Simulation summary

| Compound | Space group | System | Method | Remark | Result |
|---|---|---|---|---|---|
| amorphous InGaZnO_x (In/Ga/Zn molar ratio 2/1/1) | - | O atom (neighbours Ga at 1.82 Å (which has 4 O), In at 2.10 Å (5 O), In at 2.17 Å (6 O)), defect-free, quenched sample 5, 1 eV broadening, energy scale calibrated to ZnO's measured peak | r2SCAN with half a core hole | such values missed their lab check; a learned potential made the glass | X-ray absorption onset E_onset at the O K edge (0.25 Mb criterion) 532.06 eV; E_centroid (O K-edge XAS, 528–548 eV) 538.50 eV; O K-edge NEXAFS peak position (1st of 2) 534.4 eV; energy position of oxygen K-edge XANES peak 2 of 2 539.4 eV |
| rutile titanium dioxide | - | F_O-Al_Ti associate, charge +1, spin 1/2, about C1 symmetry, nucleus: O with 2 Ti at 1.90 to 1.99 Å and 1 Al at 1.92 Å, 2.67 Å from the atom with the most spin | HSE | the sign means little, as η is near 1 | ¹⁷O NQCC 1.98 MHz; electric field gradient asymmetry parameter 0.98 |
| a-AlOF | - | ligand transfer F* + SiHCl(CH3)2 → H* + SiFCl(CH3)2, which hands H to a top Al atom (originally bonded to 4 F and 2 O), 1.39 nm² cell | transition-state theory on ωB97M-V//r2SCAN+rVV10 | r2SCAN+rVV10 missed its lab check on barriers; a lower path may exist; one site of one small amorphous model; the barrier may be largely the molecule's release from another site; the starting site has a lower form | log10(rate/s⁻¹) per free site, from the gas at 1 Torr and 150 °C -12.5; log10(rate/s⁻¹) per free site, from the gas at 1 Torr and 250 °C -10.1; log10(rate/s⁻¹) per free site, from the gas at 1 Torr and 350 °C -8.5; log10 of the rate constant (s⁻¹) from the adsorbed state at 150 °C -10.3; log10 of the rate constant (s⁻¹) from the adsorbed state at 250 °C -6.1; log10 of the rate constant (s⁻¹) from the adsorbed state at 350 °C -3.3 |
| H2O2 + clean bixbyite In2O3(111) system | - | coverage 0.56 per nm², intact | RPBE-D3//r2SCAN+rVV10 | at best metastable, as a reacted form is lower in r2SCAN+rVV10 | E_slab+ads − E_slab − E_ads,free -0.89 eV |
| gas-phase reaction MoO2Br2 + SiCl(OSiH3)3 → MoO(OSi(OSiH3)3)Br2Cl | - | second reactant: a molecular model of a chloride; surface modeled: silica | transition-state theory with Eckart tunneling on PW6B95-D3(BJ)//ωB97X-D3(BJ) | not checked against measurements; another of the model's groups binds in the highest saddle, which may lie too low | log10 of the high-pressure-limit rate constant (cm³ molecule⁻¹ s⁻¹) at 100 °C -26.3; log10 of the high-pressure-limit rate constant (cm³ molecule⁻¹ s⁻¹) at 200 °C -24.5; log10 of the high-pressure-limit rate constant (cm³ molecule⁻¹ s⁻¹) at 300 °C -23.2; log10 of the high-pressure-limit rate constant (cm³ molecule⁻¹ s⁻¹) at 400 °C -22.3 |
| a-Al2O3 on a-SiO2 | - | added F atom (bonded to 1 Al at 1.74 Å; 0.4 Å into the amorphous SiO2 from the interface) at an O vacancy with added 2 F (charge 0; 0.2 Å into the amorphous Al2O3 from the interface) in a stack | HSE | one small model of the interface | net charge on F from ground-state IAO population analysis -0.60 e |
| Cl-doped rutile GeO2 (P42/mnm) with 3.12% of the O sites substituted (2.2×10²¹ cm⁻³) | - | periodic array of neutral dopants, at the undoped r2SCAN lattice, no spin-orbit coupling | TASK on r2SCAN geometries | not checked against measurements | impurity scattering potential for electrons (rms matrix element times cell volume) at q = 0.90 Å⁻¹ and 1.89 eV from the conduction band edge 59 eV Å³ |
| calcium fluoride | Fm-3m | Nb_Ca, with the pure elements as reservoirs | HSE | a hybrid suits this metal reservoir poorly; not checked against measurements | formation energy with the Fermi level at midgap 3.30 eV; most stable charge state with the Fermi level at midgap 1 e; formation energy in the +3 charge state with the Fermi level at the valence band maximum -9.59 eV; formation energy in the +2 charge state with the Fermi level at the valence band maximum -6.11 eV; formation energy in the +1 charge state with the Fermi level at the valence band maximum -1.42 eV; formation energy in the 0 charge state with the Fermi level at the valence band maximum 6.65 eV |